Calculated properties

With r²SCAN+SOC, we obtain for Y2AlSi2 (C2/m) a density of states within about 0.4 eV of the Fermi level of 0.396 states/eV per atom.
Calculations on a cadmium dopant on a palladium site (Cd_Pd) in PtPdSi₂ (P2₁/m) (-3% biaxial strain in the (010) plane (indexed on the ordered cell), 1 in 8) with DFT (PBEsol) yield a density of states within about 0.4 eV of the Fermi level of 0.260 states/eV per atom.
Calculations on a neutral titanium monovacancy (V_Ti) (next to 3 Ge and 7 Si) in ordered TiGe₀.₅Si₁.₅ (C2) (supercell size: 36 atoms) with DFT (r2SCAN) yield a density of states within about 0.4 eV of the Fermi level of 0.381 states/eV per atom.
With DFT (PBEsol), we obtain for a nitrogen dopant on a carbon site (N_C) (next to 6 Zr) in ordered Hf₀.₆Zr₀.₄C (R3̄m) (N doping level: 6.67%) a density of states within about 0.4 eV of the Fermi level of 0.155 states/eV per atom.
Calculations on neutral hydrogen in an interstitial position (Hᵢ) in Ge₃C (P3m1) (supercell size: 36 atoms) with GFN1-xTB (tight binding) yield a density of states within about 0.4 eV of the Fermi level of 0.143 states/eV per atom.
With DFT (r2SCAN), we obtain for ordered Ge₀.₇₅Sn₀.₂₅ (Pmn2₁) a density of states within about 0.4 eV of the Fermi level of 0.052 states/eV per atom.
Calculations on a nickel dopant on a cobalt site (Ni_Co) in CoAgAl₂ (P4/mmm) (doped with 25% nickel, biaxially strained by -3% in the ordered crystal's own (001) plane) with DFT (PBEsol) yield a density of states within about 0.4 eV of the Fermi level of 0.419 states/eV per atom, a spin polarisation near the Fermi level of 0.09 % and a largest spin moment on one atom of 0.359 μB.
With DFT (PBEsol), we obtain for a neutral native molybdenum interstitial (Moᵢ) in cubic MoO₃ (supercell size: 32 atoms) a density of states within about 0.4 eV of the Fermi level of 0.384 states/eV per atom.
With DFT (r2SCAN), we obtain for a gold dopant on a cobalt site (Au_Co) (site 2 of 2) in NbMoCo₆ (P6̄m2) (1/18 substitution) a density of states within about 0.4 eV of the Fermi level of 0.698 states/eV per atom, a spin polarisation near the Fermi level of -13.82 %, a net spin moment of the cell of 10.97 μB and a largest spin moment on one atom of 1.047 μB.
With DFT-LDA, we obtain for Mo substituting for Nb in TiNbRu4Al2 (R-3m) (1 in 4) (remark: doubtful) a density of states within about 0.4 eV of the Fermi level of 0.391 states/eV per atom.
With DFT (PBEsol), we obtain for Hf₂ZrC₃ (P2/m) a density of states within about 0.4 eV of the Fermi level of 0.146 states/eV per atom.
Calculations on TaIn3 (Fm-3m) with DFT (PBE) yield a density of states within about 0.4 eV of the Fermi level of 1.214 states/eV per atom, a highest zone-centre vibration of the computed cell of 109.2 cm⁻¹, a Drude plasma energy (mean over directions) of 4.833 eV and a resistivity times mean free path, ρλ (mean over directions) of 7.894 10⁻¹⁶ Ω m².